Computed values

trigonal Hf₆NiTe₂ [P31m], neutral point defect Vac_Hf (11-fold site), 27-atom simulation cell / r²SCAN+rVV10 / density of states within about 0.4 eV of the Fermi energy: 0.609 states/eV per atom
hexagonal SrAuP [P6̄m2], point defect Ba_Sr (site 1 of 2), substitution level 1/12 / HSE06 / density of states within about 0.4 eV of the Fermi energy: 0.116 states/eV per atom
Zr3MnAl3Si2 [P-62m] / r²SCAN / density of states within about 0.4 eV of the Fermi energy: 0.477 states/eV per atom
orthorhombic Ca₂RhPt₃Si₄ [C222], point defect Zn_Si (site 3 of 3), substitution level 1/12 / HISS / density of states within about 0.4 eV of the Fermi energy: 0.279 states/eV per atom
trigonal Ba₃Zr₂TaO₉ [P3̄m1], point defect N_O (next to 2 Zr), substitution level 1/18 / GGA-PBEsol / density of states within about 0.4 eV of the Fermi energy: 0.143 states/eV per atom
WCr2 [Fd-3m], neutral W vacancy, 24-atom cell / GGA-PBEsol / density of states within about 0.4 eV of the Fermi energy: 1.069 states/eV per atom
Hf3S4Te2 [P-3m1], neutral S vacancy (site 2 of 2), 36-atom cell / HSE06+D3(BJ) / density of states within about 0.4 eV of the Fermi energy: 0.193 states/eV per atom
rhombohedral Ir₃S₈ [R3̄], point defect Se_S (4-fold site), substitution level 1/24 / rVV10 / density of states within about 0.4 eV of the Fermi energy: 0.274 states/eV per atom